Calculated properties

r2SCAN meta-GGA predicts that Ti2Ru4PtAl3 (space group R3m, no. 160) has a lattice constant a of 4.281 Å and a lattice parameter c of 26.18 Å.